DFT (r2SCAN) run on (010)-oriented ordered Hf0.75Ti0.25O2 surface (P-1, #2), top layer 2 O, then 2 O and 2 Hf finished: specific surface energy = 1.48 J m⁻²
DFT (r2SCAN) run on (101)-oriented ZrTa2N surface (P4/nmm, #129), top layer Zr, then Ta finished: specific surface energy = 2.65 J m⁻²
DFT (r2SCAN) run on potassium lanthanum ferrocyanide (KLaFe(CN)6) (P-31c, #163), (10-11) surface, top layer a half-occupied layer of FeN2, then K finished: specific surface energy = 0.72 J m⁻²
DFT (r2SCAN) run on (101)-oriented ZrIrSi surface (Pnma, #62), top layer ZrSi, then Zr finished: specific surface energy = 2.18 J m⁻²
DFT (r2SCAN) run on (01-12)-oriented Chevrel-phase SrMo6S8 surface, top layer a half-occupied layer of S, then Mo finished: specific surface energy = 0.59 J m⁻²
DFT (r2SCAN) run on (132)-oriented Ca13Rh2 surface (P-1, #2), top layer 3 Ca (out of Ca13Rh2), then Ca10Rh2 (out of Ca13Rh2) and Ca13Rh2 finished: specific surface energy = 0.61 J m⁻²
r2SCAN+rVV10 run on vanadia (V2O5) (C2/m, #12), (311) surface, top layer a half-occupied layer of O, then V, a half-occupied layer of O and O finished: specific surface energy = 0.52 J m⁻²
DFT (r2SCAN) run on magnesium boronitride (Mg3BN3) (P4/mmm, #123), (100) surface, top layer a half-occupied layer of Mg2N, then MgBN2 finished: specific surface energy = 1.27 J m⁻²
DFT (r2SCAN) run on yttrium orthoscandate (YScO3) (P6_3cm, #185), (10-10) surface, top layer O, then YScO, O and YScO3 finished: specific surface energy = 1.35 J m⁻²
DFT (r2SCAN) run on (010)-oriented Sc3CS2 surface (Immm, #71), top layer Sc3CS2, then Sc3CS2 finished: specific surface energy = 0.75 J m⁻²
DFT (r2SCAN) run on (100)-oriented GaAlTeO6 surface (P4_2nm, #102), top layer 3 O, then GaAlTe finished: specific surface energy = 1.54 J m⁻²
DFT (r2SCAN) run on (01-12)-oriented Ag2Nb4O11 surface (R-3c, #167), top layer 0.5 O (out of AgO), then a half-occupied layer of NbO, AgO0.5 (out of AgO) and O finished: specific surface energy = 0.85 J m⁻²
DFT (r2SCAN) run on AgZrO(AsO4) (C2/c, #15), (100) surface, top layer O, then O and AgZrOAs finished: specific surface energy = 0.63 J m⁻²
DFT (r2SCAN) run on (001)-oriented Zn2GeAs4 surface (Pnma, #62), top layer 2 As, then 2 Zn finished: specific surface energy = 0.39 J m⁻²
DFT (r2SCAN) run on NaNdO2 (I41/amd), (100) surface, ending in NaNdO2 over NaNdO2 finished: specific surface energy = 0.76 J m⁻²
DFT (r2SCAN) run on (110)-oriented YCuAgIn surface (F-43m, #216), top layer YCuAgIn, then YCuAgIn finished: specific surface energy = 1.21 J m⁻²
DFT (r2SCAN) run on (101)-oriented ThNi2Si2 surface (I4/mmm, #139), top layer a half-occupied layer of Th, then Ni finished: specific surface energy = 1.94 J m⁻²
DFT (r2SCAN) run on (111)-oriented Ca2HfO4 surface (Pbam, #55), top layer 2 O, then CaO finished: specific surface energy = 1.21 J m⁻²
r2SCAN+rVV10 run on (1-10)-oriented Te2O3F2 surface (P-1, #2), top layer O, then O and TeF finished: specific surface energy = 0.34 J m⁻²
DFT (r2SCAN) run on (11-20)-oriented AlGeO3 surface (P-31m, #162), top layer 2 O, then O finished: specific surface energy = 1.62 J m⁻²
DFT (r2SCAN) run on (001)-oriented PbCl2-type calcium difluoride surface, top layer F, then Ca finished: specific surface energy = 0.67 J m⁻²; vs experiment: CaF2 (phase not stated): surface energy = 0.45 J/m² (78 K)
DFT (r2SCAN) run on (100)-oriented C15 YNi2 surface, top layer a half-occupied layer of Y, then 2 Ni finished: specific surface energy = 1.57 J m⁻²
DFT (r2SCAN) run on (01-15)-oriented SrB2S4 surface (R-3, #148), top layer a half-occupied layer of S, then 2 S and B finished: specific surface energy = 0.23 J m⁻²
DFT (r2SCAN) run on (001)-oriented La2ZnGa10 surface (I4/mmm, #139), top layer a half-occupied layer of Zn, then 2 Ga finished: specific surface energy = 1.06 J m⁻²
DFT (r2SCAN) run on (110)-oriented La2Rh6B surface (Fm-3m, #225), top layer a half-occupied layer of Rh, then La2Rh2B finished: specific surface energy = 1.63 J m⁻²
r2SCAN+rVV10 run on (01-12)-oriented Cs3Y2Br9 surface (R-3c, #167), top layer Br, then Cs finished: specific surface energy = 0.16 J m⁻²
DFT (r2SCAN) run on Hf5Al3N (P63/mcm), (10-11) surface, ending in half a plane of HfAl over HfAl and Hf finished: specific surface energy = 2.13 J m⁻²
r2SCAN+rVV10 run on ZnAs2O4 (P21/c), (001) surface, ending in O over As2O finished: specific surface energy = 0.19 J m⁻²
DFT (r2SCAN) run on (010)-oriented Ag2SiS3 surface (P2_1/c, #14), top layer Ag, then S, a half-occupied layer of S, S, Si and Ag finished: specific surface energy = 0.39 J m⁻²
r2SCAN+rVV10 run on tantalum nickel sulfide (Ta2NiS5) (Cmcm, #63), (041) surface, top layer S (out of 3 S), then S (out of TaS), a half-occupied layer of Ta, Ni, S, Ta (out of TaS), 3 S, 2 S (out of 3 S) and TaS finished: specific surface energy = 0.28 J m⁻²
DFT (r2SCAN) run on PrNi2P2 (I4/mmm), (001) surface, ending in half a plane of Pr over P finished: specific surface energy = 1.29 J m⁻²
DFT (r2SCAN) run on (100)-oriented Rh5Al6 surface (Immm, #71), top layer Rh5Al6, then Rh5Al6 finished: specific surface energy = 1.88 J m⁻²